DFT results

Within SOGGA, the Ru-Al compound RuAl (P4/mmm) is found to have a density of states within about 0.4 eV of the Fermi level of 0.750 states/eV per atom and a highest zone-centre vibration of the computed cell of 370.5 cm⁻¹.